| formula | symmetry | case | theory | remark | result |
|---|---|---|---|---|---|
| AgCu2Bi4 | R-3m | under an applied pressure of 3 GPa | rMS-RPBEl | - | average DOS within approximately ±0.2 eV of the Fermi level 0.430 states/eV per atom |
| Ag4AlSnSb2 | P-4m2 | on the lattice of Ag4InSnSb2 | GGA-PBEsol | - | mean nearest-neighbor separation 2.960 Å; mean distance d_avg of the 12 nearest atoms from the Al site 3.071 Å |
| Cd4Sn2STe5 | P3m1 | on the lattice of Pb4Sn2STe5 | GGA-PBEsol | - | average DOS within approximately ±0.4 eV of the Fermi level 0.179 states/eV per atom |
| Pb2TiO4 | I4/mmm | - | r²SCAN | - | hole eff. mass (directional harmonic avg.) 0.435 m_e |
| Ga3AlBN5 | R3m | - | r2SCAN+SOC | - | effective mass of electrons 0.26 m_e |
| Ga4BAs3Sb2 | Cm | - | GGA-PBEsol | - | average volume per atom 22.7 Å3/atom |
| C7H3F2Bi | P21/m | - | r2SCAN+D3(BJ) | - | mass density 3.198 g/cm³; mean nearest-neighbor separation 1.298 Å; cell parameter along the b axis 7.535 Å; lattice angle β of the conventional cell 93.99 °; average first-shell bond length around the Bi site 2.159 Å |
| RuNb2Cr2N5 | Imm2 | - | HSE | - | magnetic moment 0.45 μ_B/atom |
| In2O3 | C2/m | at 5 GPa | GGA-PBEsol | - | hole eff. mass (directional harmonic avg.) 1.175 m_e |
| XeBr2 | I4/mmm | - | SG4 | doubtful: it includes the strain energy of another functional's geometry | formation energy per atom 0.00 eV atom⁻¹ |
| C24H18N6 | P-1 | at 0.5 GPa | SCC-DFTB+LJ (tight binding) | - | theoretical energy gap 0.34 eV |
| VTi3S4Te4 | P3m1 | at the lattice parameters of VSn3S4Te4 | rMS-RPBEl | - | largest single-site spin moment (m_max) 1.533 Bohr magnetons |
| K2BaPtO4 | I-4m2 | biaxially strained by +2% in the (001) plane | r²SCAN | - | lattice parameter a 6.426 Å; length of lattice vector c 6.904 Å; mass density 5.528 g/cm³; mean nearest-neighbor separation 2.256 Å; shortest bond length from K to its first coordination sphere 2.604 Å; longest K–X distance (X = first-shell neighbor) 2.873 Å |
| Fe6CSi2 | P-62m | without spin polarization | r²SCAN | - | lattice parameter a 6.262 Å; length of lattice vector c 2.572 Å; mass density 7.668 g/cm³; mean nearest-neighbor separation 2.145 Å |
| Y2S2Se | C2 | - | HSE03 | - | theoretical energy gap 2.33 eV |
| Li3BiO4 | I-43m | - | GGA-PBEsol | - | theoretical Eg^dir 1.252 eV |
| ZrNb2ReS8 | P3m1 | strained +4.5% in shear between [1-100] and [11-20] | rev-vdW-DF2 | - | average DOS within approximately ±0.4 eV of the Fermi level 0.581 states/eV per atom; E(ε) − E(0) 3.933 meV/atom; shearing stress 1.670 GPa |
| Zr8OsRu | P-1 | +0.8% uniaxial strain along [001] | HSE | - | theoretical energy gap 0.00 eV |
| Pb2ZnSTe2 | I4/mmm | - | r²SCAN | - | formation energy per atom -0.40 eV atom⁻¹ |
| ZnOsPd6 | P4/mmm | - | GGA-PBEsol | - | average DOS within approximately ±0.2 eV of the Fermi level 0.991 states/eV per atom |
| Sc2MnFeIr2Al2 | P-4m2 | - | SCAN+rVV10 | - | theoretical energy gap 0.00 eV |
| rhombohedral graphite (C) | R-3m | +1.5% [11-20] uniaxial strain | DFT-LDA | - | E(ε) − E(0) 5.295 meV/atom; σ_uniaxial (tensile > 0) 15.71 GPa |
| KO | Cmce | -0.75% [100] uniaxial strain | WC | - | theoretical Eg^dir 2.545 eV |
| C4Br4S3 | P-1 | - | DD-RSH-CAM | - | theoretical Eg^dir 2.957 eV |